| Crystal | Symmetry | Method | Density of states N(E) averaged over approximately EF ± 0.4 eV [states/eV per atom] |
|---|---|---|---|
| NbVS₅ | P2₁/m, no. 11 | rVV10 | 0.440 |